crystal & system & method & remark & result \\
\hline
clean (10-10) surface of wurtzite ZnO & Si atom (in C4H12NSi; bonded to 2 H and N, and to O of the surface) of the adsorbed product of the step SiH2(NEt2)2 → SiH2(NEt2)* + NEt2*, adsorption density 0.75 nm⁻² & r2SCAN ΔSCF on r2SCAN+rVV10 geometries & its lab check passed, but had no case like this; the product may have lower forms & Si 2p3/2 BE (vs. E_vac of the adsorbate-free surface, one-point calibration to experiment) 106.92 eV \\
bare (001) surface of C54-TiSi2 & Si atom (bonded to 2 Si and 2 Ti of the surface) of reacted SiI4 (split into Si (on Si and Ti) and 4 × I (on Ti)), adsorption density 0.64 nm⁻² & RPBE ΔSCF on r2SCAN+rVV10 geometries & its lab check passed, but had no case like this; the thin slab distorts; the surface is metastable, as it has a lower form; other products may be lower & Si 2p3/2 binding energy (referenced to the Fermi level, calibrated to one measured line) 98.34 eV; ΔBE(Si 2p3/2) vs. the substrate peak -0.74 eV \\
pristine β-Si3N4(0001) & surface Si atom (bonded to H and 3 N; 0.2 Å below the adsorbate-free surface's top heavy atom) beside reacted SiH2(NHtBu)2 (split into C8H19N2Si (on N and Si), H (on Si) and 2 × H (on N)), adsorption density 0.67 nm⁻² & PBEsol ΔSCF on r2SCAN+rVV10 geometries & its lab check passed, but had no case like this; the surface is metastable, as it has a lower form; other products may be lower & Si 2p3/2 BE (vs. E_vac of the adsorbate-free surface, one-point calibration to experiment) 106.71 eV; ΔBE(Si 2p3/2) vs. the substrate peak -0.01 eV \\
bare a-HfO2 surface & Si atom (in C3H9Si; bonded to 3 C, and to O of the surface) of reacted SiMe3Cl (split into C3H9Si (on O) and Cl (on Hf)), adsorption density 0.84 nm⁻² & PBEsol ΔSCF on r2SCAN+rVV10 geometries & its lab check passed, but had no case like this; one small patch, and a learned potential made the glass; other products may be lower & Si 2p3/2 BE (vs. E_vac of the adsorbate-free surface, one-point calibration to experiment) 105.92 eV \\
α-Al2O3(0001) after hydroxylation, with 5.1 OH/nm² in terminal and 5.1 OH/nm² in bridging positions & Si atom (in C4H13N2Si; bonded to H and 2 N, and to O of the surface) of the adsorbed product of the step O-H* + SiH(NMe2)3 → O-SiH(NMe2)2* + HNMe2, adsorption density 0.73 nm⁻² & PBEsol ΔSCF on r2SCAN+rVV10 geometries & its lab check passed, but had no case like this; the product may have lower forms & Si 2p3/2 BE (vs. E_vac of the adsorbate-free surface, one-point calibration to experiment) 106.42 eV \\
Si0.5Ge0.5(100) with every Si–Ge dimer saturated by OH (on Si) and H (on Ge), adjacent dimers in a row oppositely oriented & surface Si atom (bonded to O, Si and Ge, and to O of the adsorbate; 1.4 Å below the adsorbate-free surface's top heavy atom) beside reacted hexafluoroacetylacetone (enol) (inserted into a surface Ge-Si bond), adsorption density 0.82 nm⁻² & HSE06 ΔSCF on r2SCAN+rVV10 geometries & its lab check passed, but had no case like this; one random arrangement of the alloy; other products may be lower & Si 2p3/2 BE (vs. E_vac of the adsorbate-free surface, one-point calibration to experiment) 105.50 eV; ΔBE(Si 2p3/2) vs. the substrate peak 1.77 eV \\
bare Si(111), with adatoms and rest atoms (2×2) & surface Si atom (bonded to 4 Si, and to S of the adsorbate; level with the adsorbate-free surface's top heavy atom) beside intact adsorbed EtSH, adsorption density 0.65 nm⁻² & PBEsol ΔSCF on r2SCAN+rVV10 geometries & its lab check passed, but had no case like this; the real surface's full reconstruction is left out; at best metastable, as a reacted form is lower & Si 2p3/2 BE (vs. E_vac of the adsorbate-free surface, one-point calibration to experiment) 105.01 eV; ΔBE(Si 2p3/2) vs. the substrate peak 0.78 eV \\
(101)-oriented α-cristobalite SiO2 with surface concentrations of 2.4 × 10¹⁴ OSi(CH3)3/cm² and 2.4 × 10¹⁴ OH/cm² & Si atom (in SiH2; bonded to 2 H, and to C and Si of the surface) of reacted SiH2 (turned into CH5Si (with CH3 from the slab, on Si)), adsorption density 0.61 nm⁻² & HSE06 ΔSCF on r2SCAN+rVV10 geometries & its lab check passed, but had no case like this; one of several forms of this termination; other products may be lower & Si 2p3/2 BE (vs. E_vac of the adsorbate-free surface, one-point calibration to experiment) 104.80 eV; ΔBE(Si 2p3/2) vs. the substrate peak -3.07 eV \\